Simulation summary

With r²SCAN+rVV10, we obtain for monoclinic AgZnGaTe3 (Cm) a calculated band gap of 0.51 eV.
With DFT-HSE06, we obtain for tetragonal LiGdMgSiO4F2 (I41/acd) a calculated band gap of 6.60 eV.
With DFT-HSE06, we obtain for cubic Cu3SbS3 (P213) a calculated band gap of 2.18 eV. Experimentally, Cu3SbS3 (phase not stated) has a band gap of 1.83 eV (approximate value).
Calculations on trigonal Na4Mg2Sn6B9N9Se16 (P3m1) with DFT-HSE06 yield a calculated band gap of 0.47 eV.
Calculations on orthorhombic Ba2CdZrO5 (Ima2) with DFT-HSE06 yield a calculated band gap of 3.40 eV.
Calculations on rhombohedral SrIrF6 (R-3) with r²SCAN+rVV10 yield a calculated band gap of 0.46 eV.
Calculations on triclinic Na5Li(C2O4)3 (P1) with DFT-HSE06 yield a calculated band gap of 4.96 eV.
Calculations on monoclinic NaCaMnV2(PO4)3 (C2/c) with r²SCANh yield a calculated band gap of 2.82 eV.